Compound; Space group; System; Method; Remark; Result; measured
Fe₃Co₂; I4/mmm, tetragonal; -; GGA-PBEsol; -; "a 2.790 Å; c 14.06 Å; volumetric mass density 8.658 g/cc; average distance from each atom to its closest neighbor 2.411 Å"; -
SrBa₃Au₄; P3m1, trigonal; on the lattice of SrCa3Au4; PET-OMAD-S (machine-learned potential); -; bulk modulus 26 GPa; -
ZrSnPtSe₆; P3m1, trigonal; +2% biaxial strain in the (0001) plane; HSE06+D3; -; "calculated smallest direct gap 1.310 eV; energy difference ΔE with respect to the unstrained lattice 9.377 meV atom⁻¹; mean in-plane stress σ∥ (positive = tensile) 2.877 GPa"; -
CuHfN₂; I4₁/amd, tetragonal; -; TASK; -; electronic density of states near the Fermi level (within about 0.2 eV) 0.294 states/eV per atom; -
Lu₂Pt₂In; P4/mbm, tetragonal; -; r²SCAN; doubtful; electronic density of states near the Fermi level (within about 0.2 eV) 0.444 states/eV per atom; -
Y2AsBi; P4/mmm; -; r2SCAN+rVV10; doubtful: it includes the strain energy of another functional's geometry; formation energy from the elements -1.41 eV/atom; -
Sn4GeSi7; P3m1; -; GGA-PBEsol; -; formation energy from the elements 0.16 eV/atom; -
BaZnCdGa2; Imm2; -; PET-OMAD-S (machine-learned potential); -; formation energy from the elements -0.34 eV/atom; -
TaSn3SSe7; P3m1; -0.5% biaxial strain in the (0001) plane; HSE06+D3(BJ); -; calculated band-gap energy 0.00 eV; -
KLaZrSnO₆; P4̄2₁m, tetragonal; -; r²SCAN; -; electron effective mass 0.44 m₀; -
NbMo₂CrN₄; P3m1, trigonal; P3m1 order with 4% unlike pairs; LDA; -; electronic density of states near the Fermi level (within about 0.4 eV) 0.555 states/eV per atom; -
MnSn₂; I4/mcm, tetragonal; -; MACE-MPA-0 (machine-learned potential); -; formation energy from the elements -0.02 eV/atom; formation enthalpy = -27.4 kJ/mol (tetragonal, 298 K)